{"compound": "TiSi2 deposited by thermal ALD (Ti(CH3)Cl3 pulse, then SiH3N(CH3)2 pulse) on Si/Ti-terminated C54-TiSi2(131) (axes a < b < c)", "system": "doses: 10 Pa for 2 s then 100 Pa for 10 s, with 5 s purges", "method": "a mean-field microkinetic model on rev-vdW-DF2 (worse than guessing on published processes)", "remark": "this model missed its lab check; growth from the precursor alone may be false; the model has no sink for the precursor's carbon, so any that stays limits growth; saturation is unsure, as dense layers rebuild the surface; no growth of TiSi2, with solid C favoured; that may be false, as this functional puts deposition too far uphill", "net Si gain per ALD cycle at a substrate temperature of 400 °C [atoms/nm²]": 0.00, "net Ti gain per ALD cycle at a substrate temperature of 400 °C [atoms/nm²]": 0.00}